Computed values

DFT-r2SCAN run on cubic LiYRuH₆ (No. 216) finished: average energy required to remove all H₂ = 1.65 eV per molecule, theoretical weight loss on complete H₂ release = 2.98 %
DFT-r2SCAN run on Na2LiAlH6 (Fm-3m) finished: average energy required to remove all H₂ = 0.88 eV per molecule, theoretical weight loss on complete H₂ release = 7.04 %
DFT-r2SCAN run on LaMg2H7 (P41212) finished: average energy required to remove all H₂ = 1.11 eV per molecule, theoretical weight loss on complete H₂ release = 3.63 %
DFT-r2SCAN run on orthorhombic KFeAlH₆ (No. 74) (remark: the crystal is unstable) finished: average energy required to remove all H₂ = 0.24 eV per molecule